First-principles data

Task: estimate the revTPSS result for NaSnSb [P4/nmm] (remark: doubtful).
Answer: density of states N(E) averaged over approximately EF ± 0.2 eV 0.373 states/eV per atom

Q: What does PBEsol give for rhombohedral AlIn4P5 [R3m, rhombohedral] (uniaxial [0001] strain of +2%)?
A: The volume per atom is 24.6 Å³ per atom.

Task: estimate the PBEsol result for monoclinic AlAsTa [C2, monoclinic].
Answer: average distance from the Al site to its 10 nearest neighbors 2.778 Å

Q: What does PBEsol give for monoclinic La4LuO9Y [Cm, monoclinic] ((100) plane strained biaxially by +1%, remaining dimensions unchanged)?
A: The energy relative to the unstrained structure is 2.277 meV/atom and the average in-plane stress (σxx + σyy)/2 (tensile > 0) is 2.694 GPa.